DFT results

crystal & case & theory & remark & low end of the range for log10 of the rate of uptake on H-capped SiGe normalised to that on SiO$_{2}$ at 400 °C & low end of the range for log10 of the rate of uptake on H-capped SiGe normalised to that on SiO$_{2}$ at 500 °C & low end of the range for log10 of the rate of uptake on H-capped SiGe normalised to that on SiO$_{2}$ at 600 °C & upper bound on the difference in log10 uptake rate at 400 °C (H-terminated SiGe minus SiO$_{2}$) & upper bound on the difference in log10 uptake rate at 500 °C (H-terminated SiGe minus SiO$_{2}$) & upper bound on the difference in log10 uptake rate at 600 °C (H-terminated SiGe minus SiO$_{2}$) \\
\hline
Si0.5Ge0.5(100)-(2×1), with one H on each dimer atom versus amorphous SiO2 with 4.1 OH per nm² & initial uptake of PCl3 with no inhibitor, precursor at 10 Pa & transition-state theory on r2SCAN+rVV10 (no better than guessing on published processes) & this method missed its lab check on sticking probabilities; first steps on ideal surfaces, not a film's selectivity; one patch of a glass that a learned potential made; the limits are for a further step that takes 1 s or no time; the slab has a lower form; this approach missed its lab check on selectivity; uptake on H-terminated SiGe may be too low & -1.9 & -2.3 & -3.5 & -0.6 & -0.6 & -0.5 \\